Simulation summary

Formula & Symmetry & Case & Theory & Remark & Result \\
\hline
amorphous In-Ga-Zn oxide (In:Ga:Zn = 4:2:3) & - & O atom (bonded to 1 In, 1 Ga and 1 Zn; 2.89 Å from the defect) at an O vacancy with one H 2.2 Å away (charge -1; as H on metal; the missing O was bonded to 1 In, 1 Ga and 2 Zn; the metals nearest to the vacant site are Zn at 1.4 Å, Ga at 1.5 Å, Zn at 2.0 Å, In at 2.4 Å and Zn at 3.4 Å) & LAK on r2SCAN geometries & such values missed their lab check; a learned potential made the glass; it may ionize in a larger cell; metals trap two of the electrons, and in HSE06 such forms are almost never as stable as charge +1 & ¹⁷O C_Q 5.20 MHz \\
amorphous multicomponent oxide with In, Ga and Zn cations in a mole ratio of 1:1:4 & - & H atom (neighbours Zn at 1.86 Å (which has 3 O), Zn at 1.90 Å (4 O), In at 1.90 Å (4 O); nearest O at 2.46 and 2.65 Å) at an O vacancy holding one H (charge +1; as H on metal; the missing O was bonded to 2 In and 2 Zn; nearest metals In at 1.9 Å, Zn at 2.0 Å, Zn at 2.2 Å, In at 3.0 Å and Ga at 3.0 Å) & LAK on r2SCAN geometries & such values missed their lab check, which had only other elements; a learned potential made the glass; the sign means little, as η is near 1 & C_Q(²H) 0.042 MHz; EFG tensor asymmetry 0.90 \\
amorphous multicomponent oxide with In, Ga and Zn cations in a mole ratio of 3:2:1 & - & O atom (bonded to 2 In and 2 Ga; 3.22 Å from the defect) at interstitial H (charge -1; as H on metal; nearest metals Zn at 1.7 Å, Zn at 1.8 Å, Ga at 3.1 Å, Zn at 3.1 Å and Ga at 3.2 Å) & LAK on r2SCAN geometries & such values missed their lab check; a learned potential made the glass; usually not the lowest form at this charge & ¹⁷O C_Q 2.87 MHz \\
splitting of CHCCCHCHC* into CCHCHC* and CHC* on the (211) face of rhodium with preadsorbed oxygen at 5.6 × 10¹⁴ cm⁻² & - & surface cell area 1.07 nm² & r2SCAN+rVV10//rev-vdW-DF2 & not checked against measurements; the layer rearranges into a higher form than its reference, and a lower one may exist; the search may have missed a lower arrangement of the layer; the slab's lower magnetic state isn't used & reaction energy at infinite separation of the adsorbed species -0.55 eV \\
InGaZnO$_4$ quenched into the amorphous state at 270 K ps⁻¹ & - & Ga atom (neighbours O at 1.83, 1.85, 1.86 and 1.89 Å; nearest metal In at 3.00 Å; 3.92 Å from the defect) at an O vacancy holding one H (charge 0; as H on metal; the missing O was bonded to 2 In, 1 Ga and 1 Zn; nearest metals Ga at 1.8 Å, Zn at 2.0 Å, In at 2.3 Å, In at 3.6 Å and In at 3.7 Å) & LAK on r2SCAN geometries & not checked against measurements; a learned potential made the glass; the isotropic part lacks core polarization; this form is never the stable one in HSE06 & isotropic ⁶⁹Ga hyperfine interaction A$_{iso}$ 63.5 MHz; smallest-magnitude ⁶⁹Ga A-tensor principal value 60.2 MHz; ⁶⁹Ga hyperfine coupling A$_{yy}$ (intermediate-magnitude principal value) 61.0 MHz; principal ⁶⁹Ga HFCC (largest in magnitude) 69.3 MHz \\
gas-phase BCl$_3$ addition to Nb((CH$_3$)$_3$CN)(N(CH$_3$)$_2$)3 forming Nb(BCl$_2$NC(CH$_3$)$_3$)(N(CH$_3$)$_2$)3Cl & - & - & ωB97X-D3(BJ) & a species has a lower, rearranged form & Hirshfeld charge of the niobium atom in the product 0.81 e; Hirshfeld charge of the boron atom in the product 0.14 e \\
2H-aluminum nitride & - & Zn dopant on an Al site neighboring a H interstitial (Zn$_{Al}$–H$_{i}$), overall spin moment 1 μB when the defect charge is -1, 0 μB when it is -2 & DD-r2SCAN + one-dimensional multiphonon theory with HSE06 coupling & one charge is never the lowest (negative U); the pair isn't bound at some charges; such values missed their lab check badly, and real capture can be far faster & direct non-radiative multiphonon capture cross-section for electrons at room temperature, defect initially in charge state -1 6.8e-20 cm² \\
hydroxylated α-Al2O3(0001), with 15.3 bridging OH per nm² & - & reaction O-H* + O-Si(OH)3* → (O)2Si(OH)2* + H2O (condensation; following O-H* + SiCl4 → O-SiCl3* + HCl and then O-SiCl3* + H2O → O-SiCl2(OH)* + HCl and then O-SiCl2(OH)* + H2O → O-SiCl(OH)2* + HCl and then O-SiCl(OH)2* + H2O → O-Si(OH)3* + HCl; the grafted Si is bonded to one O of the surface), 1.37 nm² cell & HSE06-D3(BJ)//r2SCAN+rVV10 & - & calculated E$_{LUMO}$ − E$_{HOMO}$ of the thin slab before the step (surface states counted) 6.11 eV; ε$_{HOMO}$ of the starting slab relative to the vacuum level -7.37 eV; energy of the slab's lowest unoccupied state relative to the vacuum level before reaction -1.26 eV; calculated thin-slab band gap including surface states after the reaction and removal of any gaseous product 5.59 eV; slab HOMO energy vs. vacuum after reaction (any gas-phase product removed) -6.37 eV; E$_{LUMO}$ of the reacted slab vs. vacuum (any gas-phase product removed) -0.78 eV \\
Co at the coincidence interface of Rh(111) with bcc Ta(110) & - & substituting on the most open Rh site, one solute atom per 0.75 nm², matched at 6:5 surface cells, rotated by 19.5°, Ta strained by -0.4% and -2.4% & DFT (r2SCAN) & not checked against measurements; an idealized interface, with no sites tried inside the Ta & solute segregation energy, referenced to a substitutional site in bulk Rh (negative values favour segregation) 0.29 eV \\
Li at the Cu/TiN coincidence phase boundary with (111) planes facing each other and N-terminated TiN & - & one solute per 0.66 nm² of interface, lattice-matched at 4:3 surface cells with a 30° twist, mismatch strain of -2.4% and -2.4% taken up by TiN & RPBE & not checked against measurements; an idealized interface, with no sites tried inside the TiN & ΔE$_{seg}$ for the most stable segregation site, bulk Cu substitutional reference (negative = attractive) -1.10 eV \\
BN & F-43m & C on N's site next to S on N's site, charge +1, spin 1/2, about Cs symmetry, nucleus: B with 3 N at 1.56 to 1.59 Å and 1 C at 1.57 Å, 1.57 Å from the atom with the most spin, mean of 2 alike & hybrid DFT (HSE06) & - & boron-11 quadrupole coupling constant (QCC) -1.29 MHz; asymmetry parameter of the electric-field-gradient (EFG) tensor 0.34; spin density integrated over the atom's Voronoi cell -0.003 electrons; net s-electron spin within the atom's projector augmented-wave sphere -0.003 electrons; p-projected spin magnetization within the atom's PAW sphere -0.008 electrons \\
adsorbate-free Al(111) surface & - & ordered monolayer of the carboxylic acid C8H8O2 (R-COOH → RCOO* + ½ H2, R = benzyl), areal density 4.84 nm⁻², 2-molecule supercell & rev-vdW-DF2 & this kind of calculation missed its lab check; such changes were mostly too negative; a thicker slab binds a little more weakly & work function change upon coating -1.45 eV \\
reaction Al(N(CH$_3$)$_2$)2Cl* → Al(N(CH$_3$)$_2$)2* + Cl* on Al/Cu-terminated η2-CuAl(001) (axes b < c < a) & - & - & r2SCAN+rVV10//rev-vdW-DF2 & the same calculation in rev-vdW-DF2 missed its lab check & activation barrier relative to the adsorbed reactant 0.96 eV; energy of the activated complex relative to the reactant in the gas phase -2.41 eV \\
heavily vanadium-doped ZnO (P63mc, 2.78% of the zinc replaced, 1.2×10²¹ dopant atoms/cm³) & - & neutral dopants in a periodic supercell, undoped r2SCAN lattice parameters, without SOC & HSE06 on r2SCAN geometries & this method missed its lab check & Burstein–Moss shift ΔE$_{BM}$ (undoped host, rigid bands, same electron concentration) 1.320 eV; optical effective mass of the undoped host in the rigid-band approximation at the same electron concentration 0.447 m_e; unscreened Drude plasma frequency of the pure host with equivalent rigid-band electron doping 1.90 eV \\
Al$_3$InAs$_4$ & P$\bar{4}$3m & Mo interstitial (Mo$_{i}$), chemically ordered alloy & r2SCAN with HSE06 band edges & a lower state may be missing; such peaks were too low in GaN & emission maximum assuming radiative electron capture by a center of charge +1 0.94 eV \\
low-cristobalite SiO$_2$(101) carrying 4.9 single silanol (≡Si–OH) sites per nm² & - & etch step (*NH)(*O)2SiF + HCl(g) → (*NH)(*O)SiClF + *OH (HCl breaking the Si-O back bond; NH in place of one of the site's O neighbours), 1.63 nm² surface cell & r2SCAN+rVV10 & not checked against measurements & binding energy of the reactant to the surface (negative if bound) -0.35 eV; reaction energy ΔE$_r$ (product relative to isolated reactants) 0.76 eV; relative energy of the product at the best site found (separated reactants as zero) 0.10 eV \\